First-principles data

formula, symmetry, system, functional, remark, result
"aminated monoclinic HfO2(001), with 3.8 bridging NH2 and 3.8 bridging OH per nm²", -, "surface O atom (bonded to H and 2 Hf; donating an H bond to O; 0.4 Å below the adsorbate-free surface's top heavy atom) beside reacted hexafluorobutadiene (split into C4F5 (on O) and F (on Hf)), coverage 0.95 per nm²", HSE06 ΔSCF on r²SCAN+rVV10 geometries, "its lab check passed, but had no case like this; the surface is metastable, as it has a lower form; other products may be lower", "O 1s core-level binding energy (CLBE, from the surface's pre-adsorption vacuum level, aligned to one measured peak) 536.01 eV; O 1s core-level shift with respect to the substrate line 1.32 eV"
"β-Si3N4(10-10) (4.5 NH2 nm⁻², 4.5 NH nm⁻²) covered with 6.0 nm⁻² of adsorbed HF", -, 1.32 nm² supercell, r²SCAN+rVV10, -, "mean Bader charge on the unmodified surface, lifted N bonded to 1 added H -1.57 e; average Bader charge after modification on lifted surface N bonded to 1 added H -1.14 e"
wurtzite aluminum nitride, -, "substitutional oxygen impurity at the nitrogen site neighboring a substitutional silicon impurity at the aluminum site, charge -1, spin 1/2, about Cs symmetry, nucleus: Al with 4 N at 1.87 to 1.91 Å, 5.13 Å from the atom with the most spin, mean of 2 alike", DD-PBE0 on HSE06 geometries, the isotropic part lacks core polarization, isotropic component of the aluminum-27 hyperfine interaction 19.6 MHz; b(²⁷Al) = (A_∥ − A_iso)/2 0.88 MHz
interstitial hydrogen in amorphous indium gallium zinc oxide (In:Ga:Zn = 1:1:4), -, sample-averaged value, HSE06 (relaxed in HSE06) + transition-state theory with r²SCAN prefactors, "a learned potential made the glass; the activation energy is too high, to judge by measurements", "log10 of the defect diffusion coefficient in cm²/s at 100 °C, with the Fermi level at the CBM and trapping at charge -1 -16.5; log10 of the defect diffusion coefficient in cm²/s at 200 °C, with the Fermi level at the CBM and trapping at charge -1 -13.3"
"substitutionally Ga-doped w-CdS (P6_3mc), Ga on 6.25% of the Cd sites, 1.2×10²¹ cm⁻³", -, "periodically arranged neutral impurities, cell dimensions from r2SCAN+rVV10 for the undoped crystal, no spin-orbit interaction", r²SCAN, not checked against measurements; the Fermi level is uncertain, Fermi level position above the CBM 1.300 eV
HZO, Pc, "substitutional aluminum impurity at the zirconium site neighboring a substitutional tungsten impurity at the hafnium site, polar orthorhombic phase, Hf and Zr in alternate (001) planes, charge -3, spin 1, about C1 symmetry, nucleus: Zr with 7 O at 2.06 to 2.45 Å and 1 W at 2.77 Å, 2.77 Å from the atom with the most spin", PBEsol on HSE06 geometries, -, site spin magnetisation (Voronoi-cell integration) -0.022 electrons
4H-silicon carbide, P6_3mc, "substitutional boron impurity at the carbon site neighboring a substitutional vanadium impurity at the silicon site, 4H polytype, charge -1, spin 1/2, on the quasi-cubic site of C and the quasi-cubic site of Si, about Cs symmetry, nucleus: Si with 4 C at 1.86 to 1.89 Å, 3.11 Å from the atom with the most spin, mean of 2 alike", r²SCAN on HSE06 geometries, a mean over unlike nuclei or directions; sensitive to the k-mesh; the isotropic part lacks core polarization, A_iso(²⁹Si) -39.9 MHz; A_dip(²⁹Si) (A∥ = A_iso + 2A_dip) -1.64 MHz
monoclinic ZrO2, P21/c, "Ir on Zr's site, charge +2, spin 3/2, about C1 symmetry, nucleus: O with 1 Ir at 1.94 Å and 3 Zr at 2.29 to 2.67 Å, 1.94 Å from the atom with the most spin", r²SCAN on HSE06 geometries, -, ¹⁷O C_Q -4.26 MHz; site spin magnetisation (Voronoi-cell integration) 0.242 electrons
clean (111)B surface of GaAs with 2×2 reconstruction, -, "neutral Te atom on As's site, 1.66 nm² supercell", rev-vdW-DF2//r²SCAN+rVV10, r2SCAN+rVV10 missed its lab check, segregation energy from the fifth atomic layer to an adatom's place (negative if favourable) -0.20 eV; surface segregation energy from the fifth atomic layer to a threefold site (negative if favourable) -0.51 eV; fifth-to-third atomic layer segregation energy ΔE_seg (negative when energetically favored) 0.03 eV
W-O bond breaking by HF(aq) in WO3 modeled as a WO2(OH)-OWO2OH cluster, -, "no additional explicit waters, 1 M etchant, path with the incoming group binding the metal first", ωB97M-V/SMD//B3LYP-D4, "this method missed its lab check; the metal has fewer neighbors than in many solids, so may react far more easily than its film; the metal may hold too few waters; ωB97M-V's barriers on metals are below measured ones; forms with a further bridge, which can be much lower, were left out", gas-phase electronic term ΔE‡_gas of the Gibbs energy of activation at 25 °C 26.1 kJ/mol; contribution of implicit solvation to the free energy of activation at 25 °C 18.9 kJ/mol; zero-point component ΔE_ZPE of the Gibbs activation energy at 25 °C -3.7 kJ/mol; thermal enthalpy contribution to the Gibbs free energy of activation at 25 °C -2.0 kJ/mol; entropic contribution (−TΔS‡) to the Gibbs free energy of activation at 25 °C 3.4 kJ/mol
non-crystalline HfSiO4, -, "reaction Si-O + H2S → Si-SH + H-O of one molecule with one Si-O bond, single typical site: bond length 1.62 Å, Si under attack with 4 O neighbors, departing O with 2 Si neighbors and a bond angle of 138°", r²SCAN+rVV10, this method missed its lab check on reaction energies; a learned potential made the glass; other bonds change too; the search is unsure in glasses with a metal, Gibbs free energy of reaction at 25 °C with each gas at 1 bar 1.47 eV; Gibbs free energy of reaction at 400 °C with each gas at 1 bar 2.13 eV; Gibbs free energy of reaction at 900 °C with each gas at 1 bar 2.97 eV
a-SiO2 surface with an areal OH density of 4.1 × 10¹⁴ cm⁻², -, "reaction O-H* + Si2Cl6 → O-SiCl3* + SiHCl3 (first ligand exchange; SiCl3 = trichlorosilyl), cell area 1.45 nm²", RPBE//r²SCAN+rVV10, not checked against measurements; one patch of a glass that a learned potential made, "adsorption energy E_ads of the reactant (negative = exothermic) 0.48 eV; reaction energy from separated reactants to separated products -0.99 eV; final-state energy with the by-product desorbed, referenced to the isolated reactants (best site found) -0.92 eV; E(adsorbed products before desorption) − E(separated reactants) -0.61 eV; desorption energy of the gas-phase product -0.38 eV"